First-principles data

| Compound | Symmetry | Method | Seebeck coefficient S of the undoped material at 300 K [uV/K] | Seebeck coefficient S of the undoped material at 600 K [uV/K] | Seebeck coefficient S of the undoped material at 900 K [uV/K] |
|---|---|---|---|---|---|
| ordered Sr0.5Ca0.5As | P-62m | HSE06 with spin–orbit coupling | -478 | -318 | -251 |